Calculated properties

Compound & Symmetry & Case & Method & Remark & Result & experiment \\
\hline
C₉H₆FNO₃Se & P-1, no. 2 & - & r2SCAN+D3(BJ)-ATM & - & frequency of the lowest Γ-point optical mode (negative values denote imaginary frequencies) 36.78 cm-1; mean clamped-ion dielectric constant 2.866; directionally averaged long-wavelength refractive index 1.693 & - \\
HfW2N & P4/nmm & on the lattice of HfTa2N & DFT (PBEsol) & - & bulk elastic modulus 205 GPa & - \\
Al₂CuGeO₆ & P-3m1, no. 164 & - & DFT-LDA & - & magnetization M 0.00 μ_B/atom & - \\
SmNaSe₂ & R-3m, no. 166 & - & r2SCAN+SOC & - & magnetization M 1.25 μ_B/atom & - \\
orthorhombic BeSiN2 & Pna21 & -2.4% uniaxial strain along [010] & DFT (PBEsol) & - & a 5.003 Å; unit cell dimension b 5.606 Å; unit-cell edge length c 4.689 Å; D_calc 3.288 g/cm³; average nearest-neighbor distance 1.736 Å; shortest N–X distance (X in the first shell) 1.734 Å & BeSiN2 (Pna21): a = 2.869, c = 4.668 Å (mean value; basic cell, superstructure ignored, on the paper's own axes); unstrained BeSiN2 (Pna21): density = 3.24 g/cm³ (298 K, X-ray) \\
MoCs₂F₅ & P4/mmm, no. 123 & - & DFT (PBEsol) & - & highest spin moment of any atom 2.426 μB & - \\
In₂NaAgTe₄ & I-42m, no. 121 & - & hybrid DFT (HSE06) & - & theoretical energy band gap 1.05 eV & - \\
molybdenum ditelluride & P6₃mc, no. 186 & constrained to the TiTe₂ lattice & r2SCAN+rVV10 & - & average nearest-neighbor distance 2.773 Å; average Mo-site bond length (6 nearest neighbors) 2.773 Å & - \\
VTiHfN₄ & Cmc2₁, no. 36 & - & DFT (r2SCAN) & - & D_calc 7.911 g/cm³; average nearest-neighbor distance 1.978 Å; a 2.932 Å; unit cell dimension b 9.614 Å; unit-cell edge length c 9.929 Å; average Hf-site bond length (6 nearest neighbors) 2.204 Å & - \\
C₆H₁₁NO₂ & Pna2₁, no. 33 & - & r2SCAN+D3(BJ) & - & harmonic mean of the directional hole effective masses 2.083 m₀ & - \\
AlZn₃La & I4mm, no. 107 & at 8 GPa & OFR2 & - & theoretical energy band gap 0.00 eV & - \\
ordered Cd₀.₆Zn₀.₄Se₀.₄Te₀.₆ & R3m, no. 160 & +6.75% shear deformation between [1-100] and [0001] & DFT (PBEsol) & doubtful: the gap is so narrow that the bands may be inverted & electron effective mass 0.06 m₀ & - \\
ScB2N3 & P-6m2 & - & r2SCAN+rVV10 & - & heat of formation -0.41 eV per atom & - \\
Ru₇W₆ & R-3m, no. 166 & - & DFT (r2SCAN) & - & heat of formation 0.19 eV per atom & - \\
FeTlSe₂ & C2/m, no. 12 & -2% [010] uniaxial strain & hybrid DFT (HSE06) & not the ground state; doubtful & E(ε) − E(0) 2.546 meV/atom; uniaxial stress σ (positive in tension) -1.540 GPa & - \\
Ga₄NAs₂Sb & R3m, no. 160 & - & DFT (r2SCAN) & - & heat of formation -0.14 eV per atom & - \\
LiNbRhGa & F-43m & - & DFT (PBEsol) & - & elastic stiffness constant C44 121.3 GPa; Hill-averaged Poisson ratio 0.289; polycrystalline longitudinal sound velocity 5.842 km/s; aggregate shear-wave velocity VS 3.184 km/s; Debye temperature from elastic constants 439.2 K & - \\
PbTm₃B & Pm-3m, no. 221 & - & hybrid DFT (HSE06) & - & highest spin moment of any atom 1.966 μB & - \\
C₈H₇SbTe₂ & P2₁, no. 4 & - & r2SCAN+D3(BJ) & - & theoretical minimum direct band gap 0.812 eV & - \\
PbTe₃ & P4/nmm, no. 129 & - & MACE-MPA-0 (machine-learned potential) & - & heat of formation -0.17 eV per atom & - \\
CS2 & P42/mnm & - & DD-RSH-CAM & - & theoretical minimum direct band gap 5.168 eV & - \\
Au₃I₂ClBr₆ & C2/m, no. 12 & - & DFT (r2SCAN) & - & theoretical energy band gap 0.00 eV & - \\
Y2V2O7 & Fd-3m & at 4.5 GPa & DFT (r2SCAN) & - & magnetization M 0.18 μ_B/atom & - \\
InScSe₂O₈ & P-3m1, no. 164 & - & DFT (PBEsol) & - & frequency of the lowest Γ-point optical mode (negative values denote imaginary frequencies) -90.23 cm-1; onset of the high-absorption region (α ≥ 10/μm) 4.182 eV; optical reflectance for 589 nm light 11.94 %; index of refraction at 589 nm 2.056; 589 nm extinction coefficient 0.000; index of refraction at 193 nm 1.691 & - \\
CsAgSe & Cmcm & - & hybrid DFT (HSE06) & - & electron effective mass 0.45 m₀ & - \\
Nb₄AgCu₃O₁₂ & P1, no. 1 & - & DD-RSH-CAM & - & theoretical minimum direct band gap 2.546 eV & - \\
Pb₂In₆Ba & P4/mmm, no. 123 & - & HSE03+SOC & - & volume 30.8 Å3/atom & - \\
CdPb₅SeTe₅ & P3m1, no. 156 & - & vdW-DF2 & - & theoretical minimum direct band gap 0.911 eV & - \\
SnSi₄Ge₄C & Cm, no. 8 & - & DFT-LDA & - & volume 19.1 Å3/atom & - \\
YbKBr₃ & Pm-3m, no. 221 & - & MACE-MPA-0 (machine-learned potential) & - & frequency of the lowest Γ-point optical mode (negative values denote imaginary frequencies) -52.56 cm-1 & - \\
Al₃Co₃MoTi & P-4m2, no. 115 & - & DFT (r2SCAN) & - & density of electronic states g(E) within roughly 0.2 eV on either side of the Fermi level 0.616 states/eV per atom & - \\
Hg₃AsCl₃ & Pm, no. 6 & - & DFT (PBEsol) & - & frequency of the lowest Γ-point optical mode (negative values denote imaginary frequencies) 11.72 cm-1 & - \\